DFT results

Calculations on tetrakis(dimethylamido)hafnium adsorbed on a full inhibitor layer of trichloro(propyl)silane (bound by Si(nPr)Cl3 + H* → SiC3H7Cl2* + HCl; 2.6 per nm²), less one molecule per cell, on amorphous Si3N4 with 4.3×10¹⁴ cm⁻² NH2 and 4.3×10¹⁴ cm⁻² NH (surface cell area 1.16 nm²) with transition-state theory on ωB97M-V//r2SCAN+rVV10 (remark: not checked against measurements; a better pose may have been missed; one patch of a glass that a learned potential made; the slab has a lower form; with estimated vibrations) yield a log10 of the rate constant of molecular desorption in s⁻¹ (150 °C) of 11.9.
With transition-state theory on HSE06-D3(BJ)//r2SCAN+rVV10, we obtain for Mo(CO)6 adsorbed on a full inhibitor layer of hexanethiol (bound by HexSH + OH* → C6H13S* + H2O; 4.5 per nm²) on a-Al2O3 slab with 7.2 surface OH per nm² (surface cell area 1.11 nm²) (remark: not checked against measurements; one patch of a glass that a learned potential made; the slab has a lower form; with estimated vibrations) a log10 of the rate constant of molecular desorption in s⁻¹ (150 °C) of 11.9 and a log10 of the rate constant of molecular desorption in s⁻¹ (250 °C) of 12.8.
With transition-state theory on rev-vdW-DF2//r2SCAN+rVV10, we obtain for tricarbonyl(trimethylenemethane)ruthenium adsorbed on a full inhibitor layer of octylphosphonic acid (bound by OctPO3H2 + OH* → PC8H18O3* + H2O; 0.7 per nm²) on methylated amorphous SiO2 with 2.8 × 10¹⁴ Si-CH3/cm² and 1.4 × 10¹⁴ OH/cm² (SiOCH model) (surface cell area 1.45 nm²) (remark: not checked against measurements; one patch of a glass that a learned potential made; the slab may have a lower form; with estimated vibrations) a log10 of the rate constant of molecular desorption in s⁻¹ (150 °C) of 12.1.
With transition-state theory on optB88-vdW//r2SCAN+rVV10, we obtain for a full inhibitor layer of pyridine (bound by pyridine → pyridine*) on clean (0001) surface of ruthenium (supercell area 1.57 nm², surface density 2.5 molecules per nm²) (remark: r2SCAN+rVV10 missed its lab check on layers' densities and losses) a log10 of the rate constant of molecular desorption in s⁻¹ (150 °C) of -3.5, a log10 of the rate constant of molecular desorption in s⁻¹ (250 °C) of 0.6, a log10 of the rate constant of molecular desorption in s⁻¹ (350 °C) of 3.3 and a log10 of the rate constant of molecular desorption in s⁻¹ (450 °C) of 5.3.
Calculations on bis(ethylbenzene)molybdenum adsorbed on a full inhibitor layer of butylphosphonic acid (bound by BuPO3H2 → PC4H10O3* + ½ H2; 5.4 per nm²) on clean (110) surface of tungsten (surface cell area 1.48 nm²) with transition-state theory on optB88-vdW//r2SCAN+rVV10 (remark: not checked against measurements; with estimated vibrations) yield a log10 of the rate constant of molecular desorption in s⁻¹ (150 °C) of 9.2, a log10 of the rate constant of molecular desorption in s⁻¹ (250 °C) of 11.0 and a log10 of the rate constant of molecular desorption in s⁻¹ (350 °C) of 12.1.
With transition-state theory on rev-vdW-DF2//r2SCAN+rVV10, we obtain for bis(acetylacetonato)dioxomolybdenum adsorbed on a full inhibitor layer of butanethiol (bound by BuSH → C4H9S* + ½ H2; 5.9 per nm²), less one molecule per cell, on clean (110) surface of molybdenum (surface cell area 1.54 nm²) (remark: not checked against measurements; with estimated vibrations) a log10 of the rate constant of molecular desorption in s⁻¹ (150 °C) of 11.9.
With transition-state theory on ωB97M-V//r2SCAN+rVV10, we obtain for Si2H6 adsorbed on Si(100)-2×1:H, with a single H on every dimer atom (surface cell area 1.18 nm²) (remark: not checked against measurements) a log10 of the rate constant of molecular desorption in s⁻¹ (150 °C) of 11.0, a log10 of the rate constant of molecular desorption in s⁻¹ (250 °C) of 11.9, a log10 of the rate constant of molecular desorption in s⁻¹ (350 °C) of 12.5 and a log10 of the rate constant of molecular desorption in s⁻¹ (450 °C) of 12.9.
Calculations on bis(ethylcyclopentadienyl)ruthenium adsorbed on a full inhibitor layer of 3-hexyne (bound by hexyne → C6H9* + ½ H2; 2.7 per nm²) on clean (111) surface of copper (surface cell area 1.48 nm²) with transition-state theory on rev-vdW-DF2//r2SCAN+rVV10 (remark: not checked against measurements; with estimated vibrations) yield a log10 of the rate constant of molecular desorption in s⁻¹ (150 °C) of 12.8.